Computed values

Within r²SCAN+rVV10, Ge on Mo's site in 2H-MoTe2 (P63/mmc) (remark: this charge state isn't settled) is found to have a QTAIM charge of the Ge atom with the defect in the +1 charge state of 0.18 e.